AsGa, Sn-on-Ga substitution next to an As antisite on the Ga site, charge +1, atom: As with 3 As at 2.46 Å and 3 Ga at 3.09 Å, part of the defect | HSE06 ΔSCF on r2SCAN geometries (remark: such values missed their lab check; one k-point can split like atoms by about 0.3 eV) | change in arsenic 3d binding energy from its perfect-crystal value: 1.12 eV